Computed values

DD-PBE0 on HSE06 geometries run on 2H-aluminium nitride, Al-site Ti neighboring Al-site Hf, charge 0, spin 1, about C1 symmetry, nucleus: Ti with 4 N at 1.99 to 2.11 Å, part of the defect and with the most spin (remark: transition-metal guests' couplings missed their lab check; much of the isotropic part may be the PAW potential's error; the orbital term is left out, and may be large) finished: isotropic hyperfine parameter a for ⁴⁷Ti = 13.2 MHz
DD-PBE0 on HSE06 geometries run on tetragonal strontium titanium trioxide (I4/mcm), Ti-site Au, charge -2, spin 1/2, about C1 symmetry, nucleus: Ti with 6 O at 1.84 to 2.09 Å, 3.92 Å from the atom with the most spin (remark: hardly checked against measurements for such a metal; this charge is never the stable one; some of the distortion may be the host's own) finished: isotropic hyperfine parameter a for ⁴⁷Ti = -6.84 MHz, axial component of the ⁴⁷Ti hyperfine tensor, (A∥ − a_iso)/2 = -1.47 MHz